Calculated properties

Formula, Symmetry, Theory, Remark, Highest phonon wavenumber at q = 0 (without LO–TO splitting) [cm^-1]
indium aluminum antimonide In6AlSb7, R3, r2SCAN meta-GGA, without LO-TO splitting, 291